ordinary bond between two C atoms close to where SiO2 meets the polar faces of 4H-SiC (interface model 4), 1.1 Å into the 4H-SiC from interface 1, the Si face, (0001), of 4H-SiC against SiO2, at a site bonded to 1 C + 3 Si by HISS (remark: one site in one model; one charge is only metastable; the same calculation in HSE06 missed its lab check) -> position of the 0/-1 charge transition level relative to the valence-band maximum of 4H-SiC 4.67 eV, position of the 0/-2 charge transition level relative to the valence-band maximum of 4H-SiC 4.44 eV, position of the -1/-2 charge transition level relative to the valence-band maximum of 4H-SiC 4.20 eV